Computed values

free-standing Al₂O₃(2̄01) (θ parent phase, C2/m, thickness of 6 cation layers), indexing cell 11.8 × 2.9 × 5.6 Å, surface cell 2×1, H₂O coverage per face: 4 per 41 Å²
functional: r2SCAN+rVV10
remark: not checked against measurements
average surface M–O_3c bond length: 1.81 angstrom
average q_Bader of surface O bound to 3 cations: -1.66 e
mean d(M–OH) for surface OH bonded to 1 cation: 1.75 angstrom
average Bader charge of surface OH bonded to 1 cation: -0.81 e
avg. M–OH bond length (surface OH, bound to 3 cations): 1.96 angstrom
mean QTAIM charge of surface OH with 3 nearest-neighbour cations: -0.88 e

dissociation of adsorbed CH₃CH₂CH₂CH₃ into adsorbed CH₃CH₂CH₂CH₂ and H on Si/Ti-terminated C54 TiSi₂(131) (a < b < c setting)
functional: optB88-vdW//rev-vdW-DF2
remark: not checked against measurements
reaction energy at infinite separation of the adsorbed species: 0.23 eV

Ir atom dissolved interstitially in amorphous La₂Hf₂O₇, charge state 0, averaged over the lowest-energy site in each cell
functional: HSE06 on r2SCAN geometries
remark: not checked against measurements; a learned potential made the glass
solution energy relative to an isolated Ir atom: -3.30 eV

hydroxylated monoclinic HfO₂ (001) facet with 7.6 μ-OH groups per nm², C atom (in C2H6HfN; bonded to 3 H and N; one of 2 alike) of the adsorbed product of the step O-H* + (O)2Hf(NMe2)2* → (O)3Hf(NMe2)* + HNMe2 (earlier: Hf(NMe2)4 binds at O-H and loses NMe2 as HNMe2, then the grafted group loses NMe2 as HNMe2 to another O-H), coverage 0.95 × 10¹⁴ cm⁻²
functional: PBEsol ΔSCF on r2SCAN+rVV10 geometries
remark: its lab check passed, but had no case like this; the product may have lower forms
C 1s binding energy (referenced to the vacuum level of the adsorbate-free surface, calibrated to one measured line): 290.15 eV

gaseous SnMe(OMe), name: methoxo(methyl)tin
functional: G0W0@ωB97X-D3(BJ)//ωB97X-D3(BJ)
remark: not checked against measurements
ionisation energy of occupied level 8, counted from the highest, degenerate levels grouped: 16.1 eV
ionisation energy of occupied level 9, counted from the highest, degenerate levels grouped: 21.6 eV
ionisation energy of occupied level 10, counted from the highest, degenerate levels grouped: 22.0 eV
ionisation energy of occupied level 11, counted from the highest, degenerate levels grouped: 29.7 eV

cubic TiN [Fm3̄m], (100) cleavage with Ni replacing Ti atoms at the fracture plane, 1 Ni per 4 primitive 2D cells (2.79 nm⁻²), neutral cell, cleavage plane between layers 2.12 Å apart, both faces expose Ti and N
functional: r2SCAN
remark: not checked against measurements
segregation energy per Ni atom from the bulk to the relaxed fracture surface (negative for an embrittler): -0.31 eV
relative change in relaxed W_sep vs. the pure crystal: -4.6 %
energy per unit cross-sectional area to cleave into two relaxed surfaces: 2.82 J/m2

amorphous Ga-Zn mixed oxide with a molar Ga-to-Zn ratio of 1:1, O atom (neighbours Ga at 1.84 Å (which has 4 O), Zn at 1.89 Å (4 O), Zn at 2.07 Å (4 O)), melt-quench model no. 7, without defects, 1 eV smearing, energy calibration from the experimental ZnO peak position
functional: r2SCAN with a full core hole
remark: not checked against measurements; a learned potential made the glass
peak absorption cross section at the oxygen K edge (1st peak out of 4): 1.02 Mb
oxygen K-edge photoabsorption cross section at peak 2 of 4: 1.05 Mb
peak absorption cross section σ_peak at the oxygen K edge (3rd peak out of 4): 0.78 Mb
cross section at the 4th of 4 maxima in the O K-edge XANES: 0.38 Mb

interstitial Cl atom in the vicinity of the a-SiO₂/a-InGaZnO₄ interface, 0.1 Å inside a-InGaZnO₄ from interface 2, coordinated by 1 O (q = +1) or by 1 In and 1 Si (q = -1)
functional: TASK
remark: one site in one model; shallow levels aren't counted
q(E_F = E_VBM), a-InGaZnO₄: 1 e
defect charge state with the Fermi level at the conduction band edge of amorphous InGaZnO₄: -1 e

V_O near the Al₂O₃/Si(001) interface, 5.3 Å from the lower Si(001) interface (interface 2) into the amorphous Al₂O₃, bonded to 3 Al atoms
functional: r2SCAN
remark: one site in one model; includes a wider rearrangement of the stack; not converged with the cell's size; a lower structure may be missing; the same calculation in HSE06 missed its lab check
Hubbard U of the defect level, U_eff, with q = +1 as the middle charge state: -0.94 eV

tungsten vacancy near the interface of amorphous HfO₂ on monolayer WSe₂, 3.2 Å into the monolayer WSe2 from interface 2, at a site bonded to 6 Se, Fermi level at the VBM of monolayer WSe2, against bcc W
functional: HSE06+D3(BJ)
remark: one site in one model; a broken-symmetry spin state; a hybrid's energy for a metal is a doubtful reference; not checked against measurements
defect formation energy in charge state -2: 6.88 eV

amorphous In-Ga mixed oxide with a molar In-to-Ga ratio of 1:5, O atom (bonded to 1 In and 2 Ga at 1.85 to 2.16 Å), no defects, quench #4
functional: LAK on r2SCAN geometries
remark: such values missed their lab check; a learned potential made the glass
¹⁷O QCC (C_Q): 5.49 MHz

nitrogen substituting for oxygen near the interface of amorphous Al₂O₃ on amorphous In₃GaZn₂O₈, d_int = 0.1 Å (in a-In₃GaZn₂O₈, from interface #1)
functional: HSE06
remark: one site in one model; includes a wider rearrangement of the stack; an unsure charge correction; its depth differs with its charge; this method missed its lab check
thermodynamic transition level ε(+5/+4) relative to the valence band maximum of amorphous In₃GaZn₂O₈: 1.16 eV